{"compound": "Sc2CuIn", "space_group": "Fm-3m", "method": "r²SCAN", "interband imaginary permittivity ε″ at 0.5 eV": 86, "interband imaginary permittivity ε″ at 0.75 eV": 19, "interband imaginary permittivity ε″ at 1 eV": 13, "interband imaginary permittivity ε″ at 1.25 eV": 18, "interband imaginary permittivity ε″ at 1.5 eV": 17, "interband imaginary permittivity ε″ at 2 eV": 16}